Simulation summary

Rb<sub>3</sub>NiO<sub>2</sub> in #136, (100) slab, 6.2 Å film by r2SCAN (remark: doubtful) → spin polarisation in the vicinity of the Fermi level -39.18 %
FrCuAs in #12, (010) slab, 6.2 Å film by HSE06 → IP 3.3 eV
La<sub>2</sub>InGe<sub>2</sub> in #127 by PBEsol → average DOS within approximately ±0.4 eV of the Fermi level 0.486 states/eV per atom, shear modulus (VRH average) 35.29 GPa, polycrystalline Young's modulus (Hill) 89.42 GPa, C<sub>11</sub> 81.57 GPa, C<sub>12</sub> 42.99 GPa, C<sub>13</sub> 57.25 GPa
Tl<sub>5</sub>AgO<sub>2</sub>S in #123 by LAK → average DOS within approximately ±0.4 eV of the Fermi level 0.147 states/eV per atom